Simulation summary

Calculations on MgPbO2 (space group P4/nmm, tetragonal) (uniaxial ε_[001] = +1.6%, ε_⊥ = 0) with PBEsol yield a lowest optical phonon at the zone centre (negative if imaginary) of -93.93 cm⁻¹ and a mean electronic relative permittivity of 4.378.

Calculations on ordered Sc0.8Al0.2N (space group R-3m, rhombohedral) (uniaxial strain ε = -1.5% along [11-20]) with PET-OMat-S (machine-learned potential) yield a volume of 10.8 Å³ per atom.

With SCAN, we obtain for RhAl3 (space group Pm-3m, cubic) a volume of 14.2 Å³ per atom.

Calculations on zinc-blende InAs (space group F-43m, cubic) ((001) biaxial strain, ε = -1.5%) with HSE06 yield a computed band gap of 0.46 eV. Experiment gives unstrained InAs (zinc blende, F-43m) a band gap of 0.36 eV.